{"compound": "a-HfO₂ slab with 6.7 surface OH per nm²", "system": "reaction C3H3N2* + H* → imidazole at a full inhibitor layer of imidazole (bound by imidazole + OH* → C3H3N2* + H2O; 3.3 per nm²), slab cell with a surface area of 1.19 nm²", "method": "transition-state theory on rev-vdW-DF2//r²SCAN+rVV10", "remark": "r2SCAN+rVV10 missed its lab check on layers' densities and losses; one patch of a glass that a learned potential made", "log10 of the rate constant of the forward reaction in s⁻¹ (250 °C)": 12.5}